{"formula": "orthorhombic Bi2Se3", "sg": "Pnma", "xc": "r2SCAN+rVV10", "rms displacement of Bi along the a axis at 298 K [Å]": 0.133, "rms displacement u_rms of Bi along [010] at T = 298 K [Å]": 0.119, "root mean square atomic displacement (Bi, ∥ c, 298 K) [Å]": 0.128, "rms displacement of Se along the a axis at 298 K [Å]": 0.118, "rms displacement u_rms of Se along [010] at T = 298 K [Å]": 0.115, "root mean square atomic displacement (Se, ∥ c, 298 K) [Å]": 0.114}
{"formula": "K6MgO4", "sg": "No. 186", "xc": "r²SCAN", "root mean square atomic displacement (K, ∥ c, 298 K) [Å]": 0.129, "rms thermal displacement of K atoms normal to the c axis at 298 K [Å]": 0.128, "root mean square atomic displacement (Mg, ∥ c, 298 K) [Å]": 0.093, "rms thermal displacement of Mg atoms normal to the c axis at 298 K [Å]": 0.094, "root mean square atomic displacement (O, ∥ c, 298 K) [Å]": 0.110, "rms thermal displacement of O atoms normal to the c axis at 298 K [Å]": 0.115}
{"formula": "wurtzite aluminum arsenide", "sg": "No. 186", "xc": "r²SCAN", "root mean square atomic displacement (Al, ∥ c, 298 K) [Å]": 0.089, "rms thermal displacement of Al atoms normal to the c axis at 298 K [Å]": 0.090, "root mean square atomic displacement (As, ∥ c, 298 K) [Å]": 0.082, "rms thermal displacement of As atoms normal to the c axis at 298 K [Å]": 0.085}
{"formula": "Ca2BrClF2", "sg": "No. 99", "xc": "r2SCAN+rVV10", "root mean square atomic displacement (F, ∥ c, 298 K) [Å]": 0.114, "rms thermal displacement of F atoms normal to the c axis at 298 K [Å]": 0.092}
{"formula": "NbNiSi", "sg": "No. 62", "xc": "r²SCAN", "rms displacement of Nb along the a axis at 298 K [Å]": 0.055, "rms displacement u_rms of Nb along [010] at T = 298 K [Å]": 0.060, "root mean square atomic displacement (Nb, ∥ c, 298 K) [Å]": 0.057, "rms displacement of Ni along the a axis at 298 K [Å]": 0.071, "rms displacement u_rms of Ni along [010] at T = 298 K [Å]": 0.067, "root mean square atomic displacement (Ni, ∥ c, 298 K) [Å]": 0.064}
{"formula": "Sr3TiGe2O9", "sg": "No. 164", "xc": "r²SCAN", "root mean square atomic displacement (O, ∥ c, 298 K) [Å]": 0.078, "rms thermal displacement of O atoms normal to the c axis at 298 K [Å]": 0.079}
{"formula": "BiRuTe", "sg": "P21/c", "xc": "r²SCAN", "rms displacement of Bi along the a axis at 298 K [Å]": 0.070, "rms displacement u_rms of Bi along [010] at T = 298 K [Å]": 0.068, "root mean square atomic displacement (Bi, ∥ c, 298 K) [Å]": 0.071, "rms displacement of Ru along the a axis at 298 K [Å]": 0.061, "rms displacement u_rms of Ru along [010] at T = 298 K [Å]": 0.059, "root mean square atomic displacement (Ru, ∥ c, 298 K) [Å]": 0.060}
{"formula": "CoAl3O6", "sg": "No. 146", "xc": "r2SCAN+U", "root mean square atomic displacement (Co, ∥ c, 298 K) [Å]": 0.045, "rms thermal displacement of Co atoms normal to the c axis at 298 K [Å]": 0.044, "root mean square atomic displacement (Al, ∥ c, 298 K) [Å]": 0.054, "rms thermal displacement of Al atoms normal to the c axis at 298 K [Å]": 0.053, "root mean square atomic displacement (O, ∥ c, 298 K) [Å]": 0.059, "rms thermal displacement of O atoms normal to the c axis at 298 K [Å]": 0.056}